DFT results

| formula | space group | system | functional | remark | binding energy of interstitial oxygen to the vacancy excluding ZPE (positive for attraction) [eV] | energy released when the vacancy captures an interstitial O atom (positive if exothermic, with r²SCAN zero-point correction) [eV] |
|---|---|---|---|---|---|---|
| PtAl2 | Fm-3m | O trapped at a vacancy of Pt, O next to 3 Al | PBEsol on rescaled r2SCAN geometries | not checked against measurements; the lowest interstitial has a host atom off its site, which may take a high barrier to reach; in the undisturbed crystal it would dissolve less, bind to vacancies more strongly and perhaps move faster | 1.55 | 1.55 |